First-principles data

rev-vdW-DF2 predicts that substitutional Pt at a top-layer Al site of the Al/Ir-terminated IrAl(110) surface has a height of Pt above the clean surface's top atoms of 0.06 Å, a displacement of Pt from the lattice site of 0.06 Å, a distance from Pt to the nearest Ir of 2.70 Å, a distance from Pt to the nearest Al of 2.88 Å, a Bader charge of Pt of -0.44 e and a largest displacement of a host atom of 0.13 Å. rev-vdW-DF2 predicts that the Pt_Ir defect 2.2 Å below the Ir(111) surface has a height of Pt above the clean surface's top atoms of -2.18 Å, a displacement of Pt from the lattice site of 0.00 Å, a distance from Pt to the nearest Ir of 2.74 Å, a Bader charge of Pt of -0.11 e and a largest displacement of a host atom of 0.06 Å. rev-vdW-DF2 predicts that the Pt_W defect 2.2 Å below the W(110) surface has a height of Pt above the clean surface's top atoms of -2.26 Å, a displacement of Pt from the lattice site of 0.09 Å, a distance from Pt to the nearest W of 2.73 Å, a Bader charge of Pt of -1.09 e and a largest displacement of a host atom of 0.10 Å. rev-vdW-DF2 predicts that the Si-terminated C54 TiSi₂(111) slab with Pt substituted at one Si site 0.6 Å below the surface (lattice parameters a < b < c) (remark: the clean surface is partly reconstructed; metastable, as a structure with a displaced host atom lies lower) has a height of Pt above the clean surface's top atoms of -0.54 Å, a displacement of Pt from the lattice site of 0.17 Å, a distance from Pt to the nearest Si of 2.41 Å, a distance from Pt to the nearest Ti of 2.56 Å, a Bader charge of Pt of -1.28 e and a largest displacement of a host atom of 0.11 Å. rev-vdW-DF2 gives a single Pt_Si defect in the first atomic layer of Ni/Si-terminated NiSi(111) (off-site relaxation of Pt, indices for a cell with b < a < c) (remark: a host atom moved far off its site; metastable, as a structure with a displaced host atom lies lower) a height of Pt above the clean surface's top atoms of -0.51 Å, a displacement of Pt from the lattice site of 0.83 Å, a distance from Pt to the nearest Si of 2.34 Å, a distance from Pt to the nearest Ni of 2.55 Å, a Bader charge of Pt of -0.98 e and a largest displacement of a host atom of 1.48 Å. rev-vdW-DF2 predicts that Pt substituting for one Ru atom 3.9 Å beneath the stepped Ru(10-15) surface has a height of Pt above the clean surface's top atoms of -3.87 Å, a displacement of Pt from the lattice site of 0.01 Å, a distance from Pt to the nearest Ru of 2.67 Å, a Bader charge of Pt of -0.48 e and a largest displacement of a host atom of 0.06 Å. rev-vdW-DF2 predicts that substitutional Pt at a top-layer Al site of the Al/Ru-terminated RuAl(110) surface has a height of Pt above the clean surface's top atoms of 0.10 Å, a displacement of Pt from the lattice site of 0.10 Å, a distance from Pt to the nearest Ru of 2.64 Å, a distance from Pt to the nearest Al of 2.94 Å, a Bader charge of Pt of -0.61 e and a largest displacement of a host atom of 0.09 Å. rev-vdW-DF2 gives one Pt dopant at a first-layer Pd lattice site of the Pd(111) slab a height of Pt above the clean surface's top atoms of -0.05 Å, a displacement of Pt from the lattice site of 0.05 Å, a distance from Pt to the nearest Pd of 2.74 Å, a Bader charge of Pt of -0.20 e and a largest displacement of a host atom of 0.02 Å. rev-vdW-DF2 gives Pt in place of one Rh atom in the top plane of the Rh(100) surface a height of Pt above the clean surface's top atoms of 0.06 Å, a displacement of Pt from the lattice site of 0.06 Å, a distance from Pt to the nearest Rh of 2.69 Å, a Bader charge of Pt of -0.30 e and a largest displacement of a host atom of 0.02 Å. rev-vdW-DF2 predicts that the Pt_Rh defect 2.3 Å beneath the Al/Rh-terminated (110) surface of RhAl has a height of Pt above the clean surface's top atoms of -2.25 Å, a displacement of Pt from the lattice site of 0.01 Å, a distance from Pt to the nearest Al of 2.58 Å, a distance from Pt to the nearest Rh of 2.94 Å, a Bader charge of Pt of -1.97 e and a largest displacement of a host atom of 0.09 Å. rev-vdW-DF2 gives the Pt_Si defect 3.0 Å beneath the Co/Si-terminated (100) surface of CoSi a height of Pt above the clean surface's top atoms of -2.93 Å, a displacement of Pt from the lattice site of 0.06 Å, a distance from Pt to the nearest Co of 2.49 Å, a distance from Pt to the nearest Si of 2.59 Å, a Bader charge of Pt of -0.81 e and a largest displacement of a host atom of 0.34 Å.